DFT results

Compound, Space group, System, Method, Remark, Result
organosilicate glass (SiCOH) with CH3/Si = 1 (Si₂₂C₂₂O₃₃H₆₆ model), -, "reaction Si-CH3 + NH3 → Si-NH2 + CH4 of one molecule with one Si-CH3 bond, at one 1.84 Å bond picked for a low transition state, with the attacked Si bonded to 3 O and 1 C, and the leaving C to 3 H and 1 Si at angles of 111°, 111° and 112° to the bond, at the transition state", r2SCAN+rVV10, the glass is a bond-switching model, wavenumber of the imaginary mode with the remaining glass immobilised 1142 cm-1; r(Si_attacked–C_leaving) 2.40 angstrom; Si–N_mol distance at the attacked Si 1.84 angstrom; interatomic distance between the reacting molecule's N and the migrating H 1.18 angstrom; separation between the departing carbon and the hydrogen being transferred 1.56 angstrom
bare Rh(111), -, "surface Rh atom (bonded to 9 Rh, and to Mo of the adsorbate; 0.1 Å below the adsorbate-free surface's top heavy atom) beside the adsorbed product of the step MoCl5 → MoCl4* + Cl*, coverage 1.01 per nm²", r2SCAN ΔSCF on r2SCAN+rVV10 geometries, "its lab check passed, but had no case like this; the product may have lower forms", Rh 3d5/2 core-electron binding energy (CEBE) from E_F on a scale anchored to one measured line 307.30 eV; rhodium 3d5/2 core-electron binding energy shift (ΔCEBE) from the same level in the substrate 0.08 eV; initial-state term of ΔE_B(Rh 3d5/2) relative to the substrate line -0.13 eV; core-hole screening contribution to the Rh 3d5/2 BE shift relative to the substrate signal 0.21 eV
wurtzite AlN(0001) capacitor with Hf(0001) electrodes under short-circuit boundary conditions, -, "8 cation planes thick, hcp Hf strained to fit the film, single domain", LDA on r2SCAN+rVV10 geometries, the same calculation in r2SCAN+rVV10 missed its lab check; an interface reacted; includes any change in the interface's bonding, change in electron Schottky barrier height on polarization reversal (P away from minus toward the electrode) -0.39 eV
Si(110) with a single hydrogen atom chemisorbed on each first-layer silicon atom, -, "etch step (*Si)(*SiH)SiCl2 + Cl2(g) → (*SiH)SiCl3 + *SiCl (Cl2 breaking the Si-Si back bond; once the site has reacted with 1 HCl), 1.25 nm² cell", rev-vdW-DF2//r2SCAN+rVV10, r2SCAN+rVV10 missed its lab check on barriers; a lower path may exist, "intrinsic activation barrier (referenced to the adsorbed reactants) 1.18 eV; transition state energy E_TS referenced to the free reactants 0.92 eV; reverse activation barrier 4.94 eV; effective activation energy E_a,eff (greatest rise from any state to any later state) 1.18 eV"
CH₃C(CH₃)O* → CH₃CCH₃* + O* on N/Ti-terminated TiN(100), -, -, harmonic transition-state theory on r2SCAN+rVV10//rev-vdW-DF2, the same calculation in rev-vdW-DF2 missed its lab check on barriers, "log10 k_f(200 °C) in s⁻¹ 4.9; log10 k_f(300 °C) in s⁻¹ 6.4; log10 k_f(400 °C) in s⁻¹ 7.5; log₁₀(k_−1/s⁻¹), reverse step, per site with θ = 1 for each reacting adsorbate, T = 300 °C 10.5; log10 of the reactive sticking probability at 300 °C -0.9"
the reaction CCHCHCHC* → CHCHC* + CHC* on Si-terminated TaSi2(10-12), -, -, rev-vdW-DF2, the surface itself rearranges, "breaking C–C bond length in the transition state 2.08 angstrom; transition-state imaginary-mode wavenumber with immobile slab atoms, sign dropped 294 cm-1; transition-state net Bader charge of the adsorbate -3.95 e; ZPE correction to E_a,fwd -0.08 eV"
w-AlN, -, "P_N center, neutral, 1e20 defects/cm³", PBEsol (partly with r2SCAN force constants) + T-matrix and Boltzmann transport, the same calculation in r2SCAN missed its lab check, lattice thermal conductivity perpendicular to the c axis at 300 K 166 W/(m K); κ_ph(300 K) along c 159 W/(m K)
wurtzite ZnO, P63mc, "Ru on Zn's site, charge +3, spin 1/2, about Cs symmetry, nucleus: Zn with 3 O at 1.89 to 1.96 Å, 3.12 Å from the atom with the most spin", r2SCAN on HSE06 geometries, the isotropic part lacks core polarization, a_iso(⁶⁷Zn) 7.32 MHz; ⁶⁷Zn anisotropic hyperfine constant b (A∥ = a + 2b) 0.64 MHz
AlRu, #221, "freestanding [111]-oriented nanowire, 1.33 nm in diameter,, 54 atoms per repeat, as Al27Ru27", DFT-r2SCAN, "magnetic here, unlike the bulk, perhaps spuriously; functionals differ widely on its moments", maximum magnetic moment per atomic site 0.76 μB; lowest signed atom-resolved magnetic moment (positive along the largest moment) -0.02 μB; sum of local magnetic moments per 54-atom cell 9.48 μB
MoOCl₂_ads on molybdenum (110), -, -, detailed balance with unit sticking on RPBE//rev-vdW-DF2, "the same calculation in rev-vdW-DF2 missed its lab check on binding energies; some starts fell apart, so it may be short-lived", log10 k_des(200 °C) in s⁻¹ -16.0; log10 k_des(300 °C) in s⁻¹ -10.0; log10 k_des(400 °C) in s⁻¹ -5.8
"missing oxygen atom in amorphous In-Ga-Zn oxide with In, Ga and Zn in the atomic ratio 1:3:6", -, mean over samples, HSE06 + transition-state theory with r2SCAN prefactors, a learned potential made the glass; not checked against measurements, "log₁₀(D / cm² s⁻¹) at 100 °C for E_F = E_CBM, including trapping at q = 0 -23.6; log₁₀(D / cm² s⁻¹) at 200 °C for E_F = E_CBM, including trapping at q = 0 -18.8; log₁₀(D / cm² s⁻¹) at 300 °C for E_F = E_CBM, including trapping at q = 0 -15.7; log₁₀(D / cm² s⁻¹) at 400 °C for E_F = E_CBM, including trapping at q = 0 -13.5"
ZnInGaO4, R3m, interstitial N, r2SCAN with HSE06 band edges, a lower state may be missing; a further charge may be stable, highest stable charge q 3 e; lowest stable charge state 0.00 e
[Ga(H₂O)₆]³⁺ + C₃H₆NO₂⁻ ⇌ [Ga(C₃H₇NO₂)(OH)(H₂O)₄]²⁺ + H₂O in water, -, "ligand, in any protonation state: β-alaninate", ωB97M-V/SMD//B3LYP-D4 with 12 explicit outer waters, this method missed its lab check; the method's mean absolute error on like measurements is 1.8 log units, log10 of the stability constant at 25 °C 8.1; Δ_rG° at 25 °C -46.0 kJ/mol
the gas-phase dissociative ionization e⁻ + Si(allyl)F3 → SiF3⁺ + allyl + 2 e⁻, -, -, PBE0-D3(BJ)//ωB97X-D3(BJ), not checked against measurements, thermodynamic threshold energy at 0 K 12.66 eV
isolated system of one neutral phosphorus atom and one neutral iodine atom, -, "lowest electronic state found, spin-unrestricted", scalar-relativistic r2SCAN, -, ⟨S**2⟩ at r = 0.6 Å 2.01; ⟨S**2⟩ at r = 0.7 Å 2.01; ⟨S**2⟩ at r = 0.8 Å 2.01; ⟨S**2⟩ at r = 0.9 Å 2.01; ⟨S**2⟩ at r = 1 Å 2.01; ⟨S**2⟩ at r = 1.1 Å 2.01
Si5H12 adsorbed on α-cristobalite SiO2(101) with 4.9 single silanols per nm², -, "coverage 0.61 per nm², intact", r2SCAN+rVV10, -, adsorption-induced vacuum level shift 0.03 eV